Computed values

GeSi₅C₂ [R3m], biaxial ε∥ = +2%, (0001) plane
functional: LDA
calculated band-gap energy: 0.0 eV

CoCu [P6̄m2], biaxial ε∥ = -0.8%, (112̄0) plane
functional: LDA
electronic DOS in a window of about ±0.2 eV centered on the Fermi energy: 1.193 states/eV per atom
average Fermi velocity: 2.781 10⁵ m/s
spin polarization near the Fermi level: -65.85 %
highest spin magnetic moment among all atomic sites: 1.429 Bohr magnetons

CsRbPdHgI6 [P42/mmc]
functional: PBE
average volume per atom: 45 A^3/atom

Sn3Ge5C2 [Imm2]
functional: PBE
formation energy per atom: 0.5 eV per atom